With DFT (PBEsol), we obtain for the (100) surface of Zr5Ru in C2/m (20.5 Å film) a γ_surf of 1.69 J m⁻².
With r2SCAN meta-GGA, we obtain for Pt₃Pd₂Co₄Fe in Pmm2 (remark: doubtful: it includes the strain energy of another functional's geometry) a mixing energy relative to FeCo₄Pt₅ and FeCo₄Pd₅ in the Pmmm structure of -3.479 meV per atom.